With r2SCAN, we obtain for neutral interstitial Sb in orthorhombic InGaAl3Sb5 [No. 44] (50-atom simulation cell) a greatest distance moved by any host atom of 2.038 angstrom.